Simulation summary

Within PBEsol, La4S3OTe2 in C222 (remark: doubtful) is found to have an electron effective mass of 0.47 m_e.